Simulation summary

LuAlO$_{3}$ (LuAP) in Pmc2$_{1}$, #26 was studied in r2SCAN+rVV10, where its ΔE$_{f}$ equals -3.60 eV atom⁻¹.
AlScMg$_{2}$ in P4/mmm, #123 was studied in HSE06, where its ΔE$_{f}$ equals -0.22 eV atom⁻¹.
Within SevenNet-0 (machine-learned potential), InTlRbCsO$_{4}$ in P2/m, #10 is found to have a ΔE$_{f}$ of -1.23 eV atom⁻¹.
ZnCd$_{4}$S$_{3}$Se$_{2}$ in R3m, #160 was studied in LDA (remark: doubtful: it includes the strain energy of another functional's geometry), where its ΔE$_{f}$ equals -0.62 eV atom⁻¹.
Within GAM, YSi2TaO8 in I-4m2 (remark: doubtful: it includes the strain energy of another functional's geometry) is found to have a ΔE$_{f}$ of -2.61 eV atom⁻¹.
Within revTPSS, SiSn in P3m1, #156 is found to have a ΔE$_{f}$ of 0.16 eV atom⁻¹.
CuNiSr$_{2}$Sb$_{2}$ in P$\bar{6}$m2, #187 was studied in r²SCAN, where its ΔE$_{f}$ equals -0.78 eV atom⁻¹.
Within PBEsol, In$_{2}$Al$_{5}$As$_{6}$Bi in R3m, #160 is found to have a ΔE$_{f}$ of -0.26 eV atom⁻¹.